[r²SCAN shifted to the HSE06 gap] Tm2Ru2O7 (space group Fd-3m) (remark: 4f levels left out): refractive index n (λ → ∞) = 2.56, high-frequency dielectric constant = 6.55, refractive index at 589 nm = 2.84, photon energy at which the direct absorption coefficient reaches 1 μm⁻¹ = 1.85 eV, computed optical absorption onset relative to Eg = 0.29 eV, photon energy at which the direct absorption coefficient reaches 10 μm⁻¹ = 2.05 eV